DFT results

Compound; Space group; System; Theory; Remark; Result
Al2NP; P3m1; -; PBEsol; without LO-TO splitting; top optical phonon 636 cm-1
W3AlMo2N6; Cm; neutral Va_N center (next to 1 Al, 1 Mo and 4 W), vs. pure elements, 36 atoms/cell; PBE; -; defect formation energy 1.84 eV